First-principles data

Formula	Space group	Case	Theory	Seebeck coefficient α for a doping density of 1e+18/cm³ at 900 K [μV/K]	Seebeck coefficient α for a doping density of 1e+19/cm³ at 900 K [μV/K]	Seebeck coefficient α for a doping density of 1e+20/cm³ at 900 K [μV/K]	Seebeck coefficient α for a doping density of 1e+21/cm³ at 900 K [μV/K]
Sc2TiO5	Cmcm	hole transport	r2SCAN+SOC	770	572	374	185